Within r2SCAN meta-GGA, Zn_Ga substitutional defect at a 30° Shockley partial with P core in GaP (space group F4̄3m) (Burgers vector 1/6⟨112⟩, line along ⟨110⟩, glide plane (111), core structure: glide set, with its core atoms paired along the line, one defect per 15.4 Å of line) is found to have a dNN(Zn) at the dislocation core, q = -1 of 2.36 Å, a Löwdin Q(Zn), core site, charge state -1 of 1.27 e, a distance of the lowest-energy site from the dislocation core centre, charge state -1 of 1.8 Å and an excess Voronoi cell volume in the defect-free core at its preferred segregation site (charge state -1) of 9.5 %.
Within r2SCAN meta-GGA, Zn on Ga's site at the threading screw (c-type) dislocation in GaN (space group P63mc) (Burgers vector [0001], line along [0001], lowest core structure found, one defect per 10.4 Å of line) is found to have a dNN(Zn) at the dislocation core, q = +1 of 1.87 Å, a Löwdin Q(Zn), core site, charge state +1 of 1.46 e, a distance of the lowest-energy site from the dislocation core centre, charge state +1 of 1.1 Å and an excess Voronoi cell volume in the defect-free core at its preferred segregation site (charge state +1) of 9.0 %.